Simulation summary

Task: estimate the r²SCAN+rVV10 result for Na2DyCl5 (Pnma) (window: 120 400).
Answer: wavenumber of the most intense Raman band in the 120–400 cm⁻¹ region 271 cm^-1, scattering efficiency S of the strongest band at Raman shifts from 120 to 400 cm⁻¹ 34.2 10⁻⁹ per cm and steradian, total Raman efficiency S_tot in the 120–400 cm⁻¹ window without LO lines 104.7 10⁻⁹ per cm and steradian, area of the most intense Raman band in the 120–400 cm⁻¹ range as a percentage of the full-spectrum area 24 % and maximum zone-center phonon frequency without the nonanalytic correction 286 cm^-1

Task: estimate the r²SCAN+rVV10 result for BaSbF5 (Pbcm) (window: 120 400) (remark: with a line 81% as strong at 399 cm⁻¹).
Answer: wavenumber of the most intense Raman band in the 120–400 cm⁻¹ region 374 cm^-1

Q: What does DFT (r2SCAN) give for Ca2SnO4 (Pbam) (remark: with a line 70% as strong at 212 cm⁻¹)?
A: The wavenumber of the most intense Raman band in the 120–400 cm⁻¹ region is 374 cm^-1.

Task: estimate the DFT (r2SCAN) result for corundum-type Mg4Ta2O9 (remark: with a line 69% as strong at 380 cm⁻¹).
Answer: wavenumber of the most intense Raman band in the 120–400 cm⁻¹ region 327 cm^-1

Task: estimate the DFT (r2SCAN) result for BaSr2Ti2O7 (I4/mmm) (remark: with a line 79% as strong at 123 cm⁻¹).
Answer: wavenumber of the most intense Raman band in the 120–400 cm⁻¹ region 180 cm^-1

Q: What does DFT (r2SCAN) give for CsSb2F7 (C2/c) (window: 120 400)?
A: The wavenumber of the most intense Raman band in the 120–400 cm⁻¹ region is 302 cm^-1, the scattering efficiency S of the strongest band at Raman shifts from 120 to 400 cm⁻¹ is 13.1 10⁻⁹ per cm and steradian, the total Raman efficiency S_tot in the 120–400 cm⁻¹ window without LO lines is 52.8 10⁻⁹ per cm and steradian, the area of the most intense Raman band in the 120–400 cm⁻¹ range as a percentage of the full-spectrum area is 4 % and the maximum zone-center phonon frequency without the nonanalytic correction is 561 cm^-1.

Q: What does DFT (r2SCAN) give for BaLu2O4 (Pnma) (remark: with a line 96% as strong at 276 cm⁻¹)?
A: The wavenumber of the most intense Raman band in the 120–400 cm⁻¹ region is 293 cm^-1.

Task: estimate the r²SCAN+rVV10 result for Rb2PaF7 (C2/c) (remark: with a line 73% as strong at 328 cm⁻¹).
Answer: wavenumber of the most intense Raman band in the 120–400 cm⁻¹ region 269 cm^-1

Q: What does DFT (r2SCAN) give for Ho3ScO6 (R-3) (remark: with a line 71% as strong at 282 cm⁻¹)?
A: The wavenumber of the most intense Raman band in the 120–400 cm⁻¹ region is 351 cm^-1.